Calculated properties

The band of the wag of CH2 bonded to C and N (mixed with the umbrella of CH3 bonded to C; the lower in wavenumber of 2 such; one mode per cell) at the reacting site after the step O-H* + SiMe3(NEt2) → O-SiMe2(NEt2)* + CH4 on α-cristobalite SiO2(101) with 4.9 single silanols per nm² (1.6 nm² cell) was studied in rev-vdW-DF2 (remark: such values missed their lab check in r2SCAN+rVV10; the product may have lower forms), where its vibrational frequency in the harmonic approximation equals 1341 cm⁻¹.